Relaxed structures from a DFT study of N on Si's site at the Si core of the basal 30° Shockley partial in SiC (P63mc)

They can include metastable forms and reference structures, such as a clean host or a free molecule. Learned potentials proposed many of the starting structures, and made any amorphous part.

The defect in the perfect supercell (C448NSi447, charge +1), relaxed in r2SCAN:
896
Lattice="18.6574 -20.1532 -1.5388 18.6574 20.1532 1.5388 0 0 12.3107" pbc="T T T"
Si 17.766 -17.683 0.006
C 17.779 -15.781 -0.016
Si 15.995 -15.13 -0.003
Si 21.319 -15.13 -0.001
C 15.997 -13.241 0
C 21.319 -13.241 -0.004
Si 14.217 -12.601 0
Si 19.545 -12.604 -0.001
Si 24.877 -12.596 0
C 14.217 -10.707 0
C 19.545 -10.71 0
C 24.877 -10.703 0
Si 10.661 -10.078 0
Si 15.993 -10.081 0
Si 21.322 -10.081 -0.001
Si 26.654 -10.078 0
C 10.66 -8.189 0
C 15.992 -8.193 0
C 21.323 -8.193 0
C 26.654 -8.189 0
Si 7.106 -7.557 0
Si 12.438 -7.559 0
Si 17.769 -7.561 0
Si 23.1 -7.56 0
Si 28.431 -7.558 0
C 7.103 -5.661 0
C 12.436 -5.665 0
C 17.768 -5.666 0
C 23.1 -5.665 0
C 28.432 -5.663 0
Si 5.328 -5.037 0
Si 10.66 -5.04 0
Si 15.991 -5.041 0
Si 21.323 -5.041 0
Si 26.654 -5.04 0
Si 31.985 -5.039 0
C 10.658 -3.151 0
C 15.991 -3.152 0
C 21.324 -3.152 0
C 26.657 -3.151 0
C 5.325 -3.147 0
C 31.991 -3.149 0
Si 3.555 -2.514 0
Si 8.882 -2.52 0
Si 14.214 -2.521 0
Si 19.546 -2.521 0
Si 24.878 -2.52 0
Si 30.211 -2.52 0
C 3.559 -0.619 0
C 8.879 -0.625 0
C 14.213 -0.626 0
C 19.546 -0.626 0
C 24.881 -0.626 0
C 30.222 -0.624 0
C 35.739 -0.558 0.001
N -0.001 0.001 0.001
Si 5.338 0.003 0
Si 10.659 -0.001 0
Si 15.991 -0.002 0
Si 21.324 -0.002 0
Si 26.657 -0.001 0
Si 31.997 0.003 0
C 0.789 -0.559 1.37
C 18.657 -18.266 1.544
Si 20.436 -17.634 1.543
C 15.107 -15.742 1.538
C 20.435 -15.748 1.541
Si 18.659 -15.13 1.535
C 13.328 -13.229 1.539
C 18.655 -13.242 1.535
C 23.987 -13.229 1.538
Si 16.88 -12.602 1.538
Si 22.21 -12.602 1.537
C 11.55 -10.702 1.539
C 16.881 -10.708 1.538
C 22.21 -10.708 1.537
Si 13.327 -10.079 1.539
Si 18.657 -10.082 1.538
Si 23.988 -10.079 1.538
C 7.994 -8.188 1.539
C 13.326 -8.191 1.538
C 18.657 -8.194 1.538
C 23.988 -8.191 1.539
C 29.32 -8.188 1.539
Si 9.772 -7.558 1.539
Si 15.103 -7.56 1.539
Si 20.434 -7.561 1.539
Si 25.765 -7.559 1.539
C 9.77 -5.663 1.539
C 15.102 -5.665 1.539
C 20.434 -5.666 1.539
C 25.766 -5.664 1.539
C 31.099 -5.661 1.539
Si 7.994 -5.039 1.539
Si 13.326 -5.04 1.539
Si 18.657 -5.041 1.539
Si 23.988 -5.041 1.539
Si 29.32 -5.039 1.539
C 13.324 -3.152 1.539
C 18.657 -3.153 1.539
C 23.99 -3.152 1.539
C 7.991 -3.15 1.539
C 29.324 -3.15 1.538
Si 6.216 -2.519 1.539
Si 11.548 -2.52 1.539
Si 16.88 -2.521 1.539
Si 22.212 -2.521 1.539
Si 27.545 -2.52 1.538
Si 32.883 -2.519 1.533
C 6.213 -0.624 1.539
C 11.546 -0.625 1.539
C 16.88 -0.626 1.539
C 22.213 -0.626 1.539
C 27.55 -0.625 1.538
C 32.919 -0.624 1.517
Si 2.646 0.018 1.497
Si 7.994 0 1.54
Si 13.325 -0.002 1.539
Si 18.657 -0.002 1.539
Si 23.99 -0.002 1.539
Si 29.326 0 1.537
Si 34.697 0.018 1.545
C 2.667 1.888 1.54
C 7.993 1.887 1.539
C 13.325 1.887 1.539
C 18.657 1.887 1.539
C 23.99 1.887 1.539
C 29.323 1.887 1.538
C 34.649 1.888 1.542
Si 4.449 2.522 1.538
Si 9.773 2.519 1.539
Si 15.103 2.518 1.539
Si 20.434 2.518 1.539
Si 25.765 2.519 1.539
Si 31.096 2.52 1.539
C 4.44 4.411 1.537
C 9.771 4.413 1.539
C 15.103 4.414 1.539
C 20.434 4.414 1.539
C 25.766 4.413 1.539
C 31.097 4.412 1.539
Si 7.996 5.038 1.539
Si 13.326 5.037 1.539
Si 18.657 5.037 1.539
Si 23.988 5.037 1.539
Si 29.318 5.038 1.539
C 7.996 6.926 1.539
C 13.327 6.927 1.539
C 18.657 6.927 1.539
C 23.988 6.927 1.539
C 29.32 6.925 1.539
Si 11.55 7.558 1.539
Si 16.88 7.557 1.539
Si 22.211 7.557 1.539
Si 27.541 7.557 1.539
C 11.55 9.453 1.539
C 16.881 9.454 1.539
C 22.211 9.454 1.539
C 27.542 9.452 1.539
Si 13.327 10.076 1.539
Si 18.657 10.075 1.539
Si 23.987 10.077 1.539
C 13.329 11.967 1.539
C 18.657 11.967 1.539
C 23.985 11.969 1.539
Si 15.105 12.597 1.539
Si 20.435 12.593 1.539
C 15.107 14.496 1.539
C 20.434 14.491 1.539
Si 18.658 15.092 1.539
C 18.658 16.979 1.539
Si 16.924 17.643 1.539
Si 37.287 0.018 3.048
Si 19.525 17.643 3.042
Si 17.765 -17.632 3.083
C 17.769 -15.744 3.077
Si 15.992 -15.115 3.078
Si 21.324 -15.116 3.079
C 15.992 -13.23 3.078
C 21.321 -13.232 3.077
Si 14.214 -12.597 3.078
Si 19.545 -12.602 3.076
Si 24.877 -12.596 3.078
C 14.215 -10.704 3.078
C 19.545 -10.708 3.076
C 24.876 -10.703 3.077
Si 10.661 -10.078 3.078
Si 15.992 -10.08 3.077
Si 21.322 -10.081 3.077
Si 26.654 -10.078 3.078
C 10.66 -8.189 3.078
C 15.992 -8.192 3.077
C 21.323 -8.193 3.077
C 26.654 -8.189 3.078
Si 7.106 -7.557 3.077
Si 12.438 -7.559 3.077
Si 17.769 -7.561 3.078
Si 23.1 -7.56 3.078
Si 28.431 -7.558 3.078
C 7.103 -5.661 3.077
C 12.436 -5.664 3.078
C 17.769 -5.666 3.078
C 23.1 -5.665 3.078
C 28.433 -5.662 3.078
Si 5.327 -5.037 3.078
Si 10.659 -5.04 3.078
Si 15.991 -5.041 3.078
Si 21.323 -5.041 3.078
Si 26.654 -5.04 3.078
Si 31.987 -5.037 3.076
C 10.657 -3.151 3.078
C 15.991 -3.152 3.078
C 21.324 -3.152 3.078
C 26.657 -3.151 3.077
C 5.32 -3.146 3.075
C 31.994 -3.146 3.073
Si 3.542 -2.519 3.074
Si 8.881 -2.52 3.078
Si 14.214 -2.521 3.078
Si 19.546 -2.521 3.078
Si 24.878 -2.52 3.077
Si 30.213 -2.519 3.075
C 3.508 -0.624 3.055
C 8.878 -0.625 3.078
C 14.213 -0.626 3.078
C 19.547 -0.626 3.078
C 24.881 -0.626 3.077
C 30.226 -0.624 3.07
C 35.535 -0.619 3.086
Si 5.313 0.001 3.067
Si 10.658 -0.001 3.078
Si 15.991 -0.002 3.078
Si 21.324 -0.002 3.078
Si 26.657 -0.001 3.077
Si 32.004 0.001 3.071
C 5.324 1.887 3.076
C 10.658 1.887 3.078
C 15.991 1.887 3.078
C 21.324 1.887 3.078
C 26.656 1.887 3.077
C 31.989 1.887 3.076
Si 7.106 2.518 3.078
Si 12.437 2.519 3.078
Si 17.769 2.518 3.078
Si 23.1 2.518 3.078
Si 28.431 2.519 3.077
Si 33.759 2.522 3.083
C 7.105 4.412 3.077
C 12.437 4.414 3.078
C 17.768 4.414 3.078
C 23.1 4.414 3.078
C 28.431 4.413 3.078
Si 5.331 5.038 3.078
Si 10.661 5.037 3.078
Si 15.992 5.037 3.078
Si 21.323 5.037 3.078
Si 26.653 5.037 3.078
Si 31.984 5.038 3.077
C 10.661 6.926 3.078
C 15.992 6.927 3.078
C 21.323 6.927 3.078
C 26.654 6.926 3.078
Si 8.885 7.557 3.078
Si 14.215 7.557 3.078
Si 19.546 7.557 3.078
Si 24.876 7.558 3.078
Si 30.207 7.557 3.078
C 8.885 9.452 3.078
C 14.216 9.453 3.078
C 19.546 9.454 3.078
C 24.876 9.453 3.077
Si 10.662 10.076 3.078
Si 15.992 10.076 3.078
Si 21.323 10.075 3.078
Si 26.653 10.076 3.078
C 15.993 11.967 3.078
C 21.322 11.967 3.078
Si 12.439 12.596 3.078
Si 17.769 12.593 3.079
Si 23.097 12.598 3.078
C 17.77 14.491 3.079
C 23.093 14.498 3.077
Si 15.997 15.12 3.073
Si 21.317 15.12 3.077
C 16.008 17.024 3.068
C 21.306 17.023 3.072
C 18.658 -18.267 4.617
Si 20.435 -17.632 4.617
C 15.105 -15.74 4.617
C 20.434 -15.742 4.617
Si 18.658 -15.116 4.617
C 13.327 -13.228 4.617
C 18.656 -13.232 4.617
C 23.987 -13.229 4.617
Si 16.88 -12.597 4.617
Si 22.211 -12.597 4.617
C 11.549 -10.702 4.617
C 16.88 -10.705 4.617
C 22.21 -10.705 4.617
Si 13.326 -10.078 4.617
Si 18.657 -10.082 4.617
Si 23.988 -10.079 4.617
C 7.994 -8.188 4.616
C 13.326 -8.19 4.617
C 18.658 -8.194 4.617
C 23.988 -8.191 4.617
C 29.32 -8.187 4.617
Si 9.772 -7.558 4.616
Si 15.103 -7.56 4.617
Si 20.434 -7.561 4.617
Si 25.765 -7.558 4.617
C 9.769 -5.662 4.616
C 15.102 -5.665 4.617
C 20.434 -5.666 4.617
C 25.767 -5.664 4.617
C 31.1 -5.66 4.616
Si 7.993 -5.039 4.616
Si 13.325 -5.04 4.617
Si 18.657 -5.041 4.617
Si 23.989 -5.041 4.617
Si 29.321 -5.039 4.616
C 13.324 -3.152 4.617
C 18.657 -3.153 4.617
C 23.991 -3.152 4.617
C 7.988 -3.149 4.616
C 29.325 -3.149 4.615
Si 6.212 -2.519 4.615
Si 11.547 -2.52 4.617
Si 16.88 -2.521 4.617
Si 22.212 -2.521 4.617
Si 27.546 -2.52 4.615
Si 32.875 -2.518 4.616
C 0.884 -0.623 4.585
C 6.198 -0.624 4.611
C 11.545 -0.625 4.617
C 16.88 -0.626 4.617
C 22.214 -0.626 4.617
C 27.551 -0.625 4.614
C 32.878 -0.623 4.617
Si 2.657 0.003 4.612
Si 7.985 -0.001 4.614
Si 13.324 -0.002 4.617
Si 18.657 -0.002 4.617
Si 23.991 -0.002 4.616
Si 29.327 -0.001 4.613
Si 34.646 0.004 4.623
C 2.663 1.887 4.617
C 7.99 1.887 4.616
C 13.324 1.887 4.617
C 18.657 1.887 4.617
C 23.99 1.887 4.617
C 29.323 1.887 4.615
C 34.65 1.889 4.619
Si 4.442 2.521 4.617
Si 9.771 2.518 4.616
Si 15.103 2.518 4.617
Si 20.434 2.518 4.617
Si 25.766 2.518 4.617
Si 31.096 2.519 4.616
C 4.441 4.412 4.617
C 9.771 4.413 4.616
C 15.103 4.414 4.617
C 20.434 4.414 4.617
C 25.766 4.413 4.617
C 31.098 4.412 4.616
Si 7.996 5.037 4.616
Si 13.326 5.037 4.617
Si 18.657 5.037 4.617
Si 23.988 5.037 4.617
Si 29.319 5.037 4.616
C 7.995 6.925 4.616
C 13.326 6.927 4.617
C 18.657 6.927 4.617
C 23.988 6.927 4.616
C 29.32 6.925 4.616
Si 11.55 7.558 4.617
Si 16.881 7.558 4.617
Si 22.211 7.557 4.617
Si 27.541 7.557 4.616
C 11.551 9.453 4.617
C 16.881 9.454 4.617
C 22.211 9.453 4.617
C 27.541 9.452 4.616
Si 13.328 10.077 4.617
Si 18.657 10.076 4.617
Si 23.987 10.076 4.616
C 13.329 11.968 4.616
C 18.658 11.967 4.617
C 23.986 11.967 4.616
Si 15.105 12.599 4.615
Si 20.434 12.597 4.616
C 15.109 14.499 4.613
C 20.433 14.496 4.615
Si 18.66 15.121 4.612
C 18.661 17.025 4.603
Si 16.881 17.64 4.619
Si 19.548 17.635 6.15
Si 17.765 -17.632 6.15
C 17.769 -15.744 6.156
Si 15.992 -15.115 6.155
Si 21.324 -15.116 6.154
C 15.992 -13.23 6.156
C 21.321 -13.232 6.156
Si 14.214 -12.597 6.155
Si 19.545 -12.602 6.157
Si 24.877 -12.596 6.155
C 14.215 -10.704 6.155
C 19.545 -10.708 6.157
C 24.876 -10.703 6.156
Si 10.661 -10.078 6.155
Si 15.992 -10.08 6.156
Si 21.322 -10.081 6.156
Si 26.654 -10.078 6.155
C 10.66 -8.189 6.155
C 15.992 -8.192 6.156
C 21.323 -8.193 6.156
C 26.655 -8.189 6.155
Si 7.107 -7.558 6.155
Si 12.437 -7.559 6.156
Si 17.769 -7.561 6.155
Si 23.1 -7.56 6.155
Si 28.431 -7.557 6.155
C 7.104 -5.662 6.155
C 12.436 -5.664 6.155
C 17.769 -5.666 6.155
C 23.1 -5.665 6.155
C 28.434 -5.662 6.155
Si 5.329 -5.04 6.155
Si 10.659 -5.04 6.155
Si 15.991 -5.041 6.155
Si 21.323 -5.041 6.155
Si 26.655 -5.039 6.155
Si 31.986 -5.038 6.156
C 10.655 -3.15 6.155
C 15.991 -3.152 6.155
C 21.324 -3.152 6.155
C 26.658 -3.15 6.155
C 5.324 -3.15 6.155
C 31.989 -3.148 6.156
Si 3.55 -2.52 6.155
Si 8.878 -2.52 6.155
Si 14.214 -2.521 6.155
Si 19.546 -2.521 6.155
Si 24.879 -2.52 6.155
Si 30.21 -2.519 6.155
C 3.539 -0.624 6.156
C 8.87 -0.625 6.155
C 14.213 -0.626 6.155
C 19.547 -0.626 6.155
C 24.883 -0.625 6.155
C 30.213 -0.625 6.155
C 35.539 -0.623 6.156
Si 5.32 0 6.155
Si 10.654 -0.001 6.155
Si 15.991 -0.002 6.155
Si 21.324 -0.002 6.155
Si 26.66 -0.001 6.155
Si 31.984 0.001 6.156
Si 37.308 0.002 6.155
C 5.326 1.887 6.155
C 10.657 1.887 6.155
C 15.991 1.887 6.155
C 21.324 1.887 6.155
C 26.657 1.887 6.155
C 31.986 1.888 6.156
Si 7.106 2.519 6.155
Si 12.436 2.518 6.155
Si 17.769 2.518 6.155
Si 23.1 2.518 6.155
Si 28.432 2.518 6.155
Si 33.758 2.523 6.156
C 7.106 4.413 6.155
C 12.436 4.413 6.155
C 17.768 4.414 6.155
C 23.1 4.414 6.155
C 28.433 4.412 6.155
Si 5.332 5.038 6.155
Si 10.661 5.037 6.155
Si 15.992 5.037 6.155
Si 21.323 5.037 6.155
Si 26.654 5.037 6.155
Si 31.983 5.038 6.156
C 10.661 6.926 6.155
C 15.992 6.927 6.155
C 21.323 6.927 6.155
C 26.654 6.926 6.155
Si 8.885 7.557 6.155
Si 14.216 7.558 6.155
Si 19.546 7.558 6.155
Si 24.876 7.557 6.155
Si 30.206 7.557 6.155
C 8.885 9.452 6.155
C 14.216 9.454 6.155
C 19.546 9.454 6.156
C 24.876 9.453 6.155
Si 10.662 10.076 6.155
Si 15.992 10.078 6.155
Si 21.322 10.076 6.155
Si 26.653 10.076 6.155
C 15.994 11.971 6.155
C 21.322 11.968 6.155
Si 12.44 12.597 6.155
Si 17.77 12.6 6.154
Si 23.099 12.596 6.155
C 17.773 14.501 6.153
C 23.097 14.492 6.155
Si 15.994 15.117 6.155
Si 21.323 15.114 6.156
C 15.996 17.008 6.155
C 21.319 17.004 6.154
C 18.657 -18.266 7.69
Si 20.436 -17.634 7.691
C 15.107 -15.742 7.695
C 20.435 -15.748 7.692
Si 18.66 -15.13 7.698
C 13.328 -13.229 7.694
C 18.655 -13.242 7.698
C 23.987 -13.229 7.695
Si 16.88 -12.602 7.695
Si 22.21 -12.602 7.696
C 11.55 -10.702 7.694
C 16.881 -10.708 7.695
C 22.21 -10.707 7.696
Si 13.327 -10.079 7.695
Si 18.657 -10.082 7.695
Si 23.988 -10.079 7.695
C 7.994 -8.188 7.695
C 13.326 -8.191 7.695
C 18.657 -8.194 7.694
C 23.988 -8.191 7.694
C 29.321 -8.187 7.694
Si 9.772 -7.558 7.694
Si 15.103 -7.56 7.694
Si 20.434 -7.561 7.694
Si 25.765 -7.559 7.694
C 9.769 -5.663 7.695
C 15.102 -5.665 7.694
C 20.434 -5.666 7.694
C 25.767 -5.664 7.694
C 31.1 -5.66 7.695
Si 7.993 -5.039 7.695
Si 13.325 -5.04 7.694
Si 18.657 -5.041 7.694
Si 23.989 -5.04 7.694
Si 29.321 -5.039 7.695
C 13.324 -3.152 7.694
C 18.657 -3.153 7.694
C 23.991 -3.152 7.694
C 7.988 -3.149 7.695
C 29.325 -3.149 7.696
Si 6.212 -2.519 7.695
Si 11.547 -2.52 7.694
Si 16.88 -2.521 7.694
Si 22.212 -2.521 7.694
Si 27.546 -2.52 7.695
Si 32.875 -2.518 7.695
C 0.884 -0.623 7.726
C 6.198 -0.624 7.7
C 11.544 -0.625 7.693
C 16.88 -0.626 7.694
C 22.214 -0.626 7.694
C 27.551 -0.625 7.697
C 32.878 -0.623 7.695
Si 2.657 0.003 7.699
Si 7.985 -0.001 7.697
Si 13.324 -0.002 7.694
Si 18.657 -0.002 7.694
Si 23.991 -0.002 7.694
Si 29.327 -0.001 7.698
Si 34.646 0.004 7.688
C 2.663 1.887 7.695
C 7.99 1.887 7.695
C 13.324 1.887 7.694
C 18.657 1.887 7.694
C 23.99 1.887 7.694
C 29.323 1.887 7.696
C 34.65 1.889 7.693
Si 4.442 2.521 7.694
Si 9.771 2.518 7.694
Si 15.103 2.518 7.694
Si 20.434 2.518 7.694
Si 25.766 2.518 7.694
Si 31.096 2.519 7.695
C 4.441 4.412 7.694
C 9.771 4.413 7.694
C 15.103 4.414 7.694
C 20.434 4.414 7.694
C 25.766 4.413 7.694
C 31.098 4.412 7.695
Si 7.995 5.037 7.694
Si 13.326 5.037 7.694
Si 18.657 5.037 7.694
Si 23.988 5.037 7.694
Si 29.319 5.037 7.695
C 7.995 6.925 7.694
C 13.327 6.927 7.694
C 18.657 6.927 7.694
C 23.988 6.927 7.694
C 29.32 6.925 7.694
Si 11.55 7.558 7.694
Si 16.88 7.558 7.694
Si 22.211 7.557 7.694
Si 27.541 7.557 7.694
C 11.551 9.453 7.694
C 16.88 9.455 7.694
C 22.211 9.454 7.694
C 27.541 9.452 7.694
Si 13.327 10.077 7.694
Si 18.657 10.078 7.694
Si 23.988 10.076 7.694
C 13.329 11.968 7.694
C 18.657 11.97 7.694
C 23.987 11.966 7.694
Si 15.105 12.598 7.694
Si 20.434 12.596 7.694
C 15.108 14.495 7.694
C 20.434 14.493 7.694
Si 18.661 15.118 7.694
C 18.66 17.012 7.694
Si 16.882 17.636 7.695
Si 17.767 -17.683 9.228
C 17.779 -15.781 9.249
Si 15.995 -15.13 9.237
Si 21.319 -15.13 9.234
C 15.997 -13.241 9.234
C 21.319 -13.241 9.237
Si 14.217 -12.601 9.233
Si 19.545 -12.604 9.234
Si 24.877 -12.596 9.233
C 14.217 -10.707 9.233
C 19.545 -10.71 9.233
C 24.877 -10.703 9.233
Si 10.661 -10.078 9.233
Si 15.993 -10.081 9.233
Si 21.322 -10.081 9.234
Si 26.654 -10.078 9.233
C 10.66 -8.189 9.233
C 15.992 -8.193 9.233
C 21.323 -8.193 9.233
C 26.654 -8.189 9.233
Si 7.106 -7.557 9.233
Si 12.438 -7.559 9.233
Si 17.769 -7.561 9.233
Si 23.1 -7.56 9.233
Si 28.431 -7.558 9.233
C 7.103 -5.661 9.234
C 12.436 -5.664 9.233
C 17.768 -5.666 9.233
C 23.1 -5.665 9.233
C 28.433 -5.662 9.233
Si 5.327 -5.037 9.233
Si 10.659 -5.04 9.233
Si 15.991 -5.041 9.233
Si 21.323 -5.041 9.233
Si 26.654 -5.04 9.233
Si 31.987 -5.037 9.235
C 10.657 -3.151 9.233
C 15.991 -3.152 9.233
C 21.324 -3.152 9.233
C 26.657 -3.151 9.233
C 5.32 -3.146 9.236
C 31.994 -3.145 9.238
Si 3.542 -2.519 9.237
Si 8.881 -2.52 9.233
Si 14.214 -2.521 9.233
Si 19.546 -2.521 9.233
Si 24.878 -2.52 9.233
Si 30.213 -2.519 9.236
C 8.878 -0.625 9.232
C 14.213 -0.626 9.233
C 19.547 -0.626 9.233
C 24.881 -0.626 9.233
C 30.226 -0.624 9.241
C 35.536 -0.619 9.226
Si 5.313 0.001 9.244
Si 10.658 -0.001 9.232
Si 15.991 -0.002 9.233
Si 21.324 -0.002 9.233
Si 26.657 -0.001 9.234
Si 32.004 0.001 9.24
C 5.324 1.887 9.234
C 10.658 1.887 9.233
C 15.991 1.887 9.233
C 21.324 1.887 9.233
C 26.656 1.887 9.233
C 31.989 1.887 9.236
Si 7.107 2.519 9.233
Si 12.437 2.519 9.233
Si 17.769 2.518 9.233
Si 23.1 2.518 9.233
Si 28.431 2.519 9.234
Si 33.759 2.522 9.228
C 7.105 4.412 9.234
C 12.437 4.414 9.233
C 17.768 4.414 9.233
C 23.1 4.414 9.233
C 28.431 4.413 9.233
Si 5.331 5.038 9.233
Si 10.661 5.038 9.233
Si 15.992 5.037 9.233
Si 21.323 5.037 9.233
Si 26.653 5.037 9.233
Si 31.984 5.038 9.234
C 10.661 6.926 9.233
C 15.992 6.927 9.233
C 21.323 6.927 9.233
C 26.654 6.926 9.233
Si 8.885 7.558 9.233
Si 14.216 7.558 9.233
Si 19.546 7.557 9.233
Si 24.876 7.557 9.233
Si 30.207 7.557 9.233
C 8.885 9.452 9.233
C 14.216 9.454 9.233
C 19.546 9.454 9.233
C 24.876 9.453 9.233
Si 10.662 10.076 9.233
Si 15.992 10.078 9.233
Si 21.322 10.076 9.233
Si 26.653 10.076 9.233
C 15.994 11.971 9.234
C 21.322 11.968 9.233
Si 12.44 12.597 9.233
Si 17.77 12.6 9.234
Si 23.099 12.596 9.233
C 17.773 14.501 9.236
C 23.097 14.492 9.233
Si 15.994 15.117 9.234
Si 21.323 15.114 9.233
C 15.996 17.008 9.235
C 21.319 17.004 9.235
Si 19.548 17.635 9.239
C 3.508 -0.624 9.256
Si 37.287 0.018 9.264
C 18.658 -18.468 10.772
Si 20.44 -17.683 10.772
C 20.415 -15.78 10.772
C 15.103 -15.747 10.772
Si 18.658 -15.127 10.772
C 13.329 -13.231 10.772
C 18.657 -13.242 10.772
C 23.988 -13.229 10.772
Si 16.882 -12.604 10.772
Si 22.211 -12.601 10.772
C 11.551 -10.703 10.772
C 16.881 -10.71 10.772
C 22.211 -10.708 10.772
Si 13.328 -10.081 10.772
Si 18.657 -10.082 10.772
Si 23.988 -10.079 10.772
C 7.994 -8.188 10.772
C 13.327 -8.192 10.772
C 18.657 -8.194 10.772
C 23.988 -8.191 10.772
C 29.32 -8.188 10.772
Si 9.772 -7.558 10.772
Si 15.103 -7.56 10.772
Si 20.434 -7.561 10.772
Si 25.765 -7.559 10.772
C 9.77 -5.663 10.772
C 15.102 -5.666 10.772
C 20.434 -5.666 10.772
C 25.766 -5.664 10.772
C 31.099 -5.661 10.772
Si 7.994 -5.039 10.772
Si 13.326 -5.04 10.772
Si 18.657 -5.041 10.772
Si 23.988 -5.041 10.772
Si 29.32 -5.039 10.772
C 13.324 -3.152 10.772
C 18.657 -3.153 10.772
C 23.99 -3.152 10.772
C 7.991 -3.15 10.772
C 29.324 -3.15 10.773
Si 6.216 -2.519 10.772
Si 11.548 -2.52 10.772
Si 16.88 -2.521 10.772
Si 22.212 -2.521 10.772
Si 27.545 -2.52 10.772
Si 32.883 -2.519 10.779
C 6.213 -0.624 10.772
C 11.546 -0.625 10.771
C 16.88 -0.626 10.772
C 22.213 -0.626 10.772
C 27.55 -0.625 10.773
C 32.919 -0.624 10.794
Si 2.646 0.018 10.814
Si 7.994 0 10.771
Si 13.325 -0.002 10.772
Si 18.657 -0.002 10.772
Si 23.99 -0.002 10.772
Si 29.326 0 10.774
Si 34.697 0.018 10.766
C 2.667 1.888 10.771
C 7.993 1.887 10.772
C 13.325 1.887 10.772
C 18.657 1.887 10.772
C 23.99 1.887 10.772
C 29.323 1.887 10.773
C 34.649 1.888 10.77
Si 4.449 2.522 10.773
Si 9.773 2.519 10.772
Si 15.103 2.518 10.772
Si 20.434 2.518 10.772
Si 25.765 2.519 10.772
Si 31.096 2.52 10.772
C 4.44 4.411 10.773
C 9.771 4.413 10.772
C 15.103 4.414 10.772
C 20.434 4.414 10.772
C 25.766 4.413 10.772
C 31.097 4.412 10.772
Si 7.997 5.038 10.772
Si 13.326 5.037 10.772
Si 18.657 5.037 10.772
Si 23.988 5.037 10.772
Si 29.318 5.038 10.772
C 7.996 6.926 10.772
C 13.327 6.927 10.772
C 18.657 6.927 10.772
C 23.988 6.927 10.772
C 29.32 6.925 10.772
Si 11.55 7.558 10.772
Si 16.88 7.558 10.772
Si 22.211 7.557 10.772
Si 27.541 7.557 10.772
C 11.551 9.453 10.772
C 16.881 9.454 10.772
C 22.211 9.453 10.772
C 27.542 9.452 10.772
Si 13.328 10.077 10.772
Si 18.657 10.076 10.771
Si 23.987 10.076 10.772
C 13.329 11.968 10.772
C 18.658 11.967 10.772
C 23.986 11.967 10.773
Si 15.105 12.599 10.774
Si 20.434 12.597 10.773
C 15.109 14.499 10.776
C 20.433 14.496 10.773
Si 18.661 15.12 10.777
C 18.661 17.025 10.786
Si 16.881 17.64 10.77
C 0.79 -0.559 10.941
C 5.331 1.889 12.311
C 10.659 1.887 12.311
C 15.991 1.887 12.311
C 21.323 1.887 12.311
C 26.656 1.887 12.311
C 31.988 1.887 12.311
Si 7.111 2.521 12.311
Si 12.438 2.519 12.311
Si 17.769 2.518 12.311
Si 23.1 2.518 12.311
Si 28.431 2.519 12.311
Si 33.758 2.519 12.311
C 7.106 4.413 12.311
C 12.437 4.414 12.311
C 17.769 4.414 12.311
C 23.1 4.413 12.311
C 28.431 4.413 12.311
Si 5.332 5.038 12.311
Si 10.661 5.038 12.311
Si 15.992 5.037 12.311
Si 21.323 5.037 12.311
Si 26.653 5.038 12.311
Si 31.982 5.037 12.311
C 10.661 6.927 12.311
C 15.992 6.927 12.311
C 21.323 6.927 12.311
C 26.654 6.926 12.311
Si 8.885 7.557 12.311
Si 14.215 7.557 12.311
Si 19.546 7.557 12.311
Si 24.876 7.558 12.311
Si 30.207 7.557 12.311
C 8.885 9.452 12.311
C 14.216 9.453 12.311
C 19.546 9.454 12.31
C 24.876 9.453 12.311
Si 10.662 10.076 12.311
Si 15.992 10.076 12.311
Si 21.323 10.075 12.31
Si 26.653 10.076 12.311
C 15.993 11.967 12.311
C 21.322 11.966 12.31
Si 12.439 12.596 12.311
Si 17.769 12.593 12.309
Si 23.097 12.598 12.311
C 17.77 14.491 12.31
C 23.093 14.498 12.311
Si 15.997 15.12 12.316
Si 21.317 15.119 12.312
C 16.008 17.024 12.321
C 21.306 17.023 12.317
Si 19.525 17.643 12.347
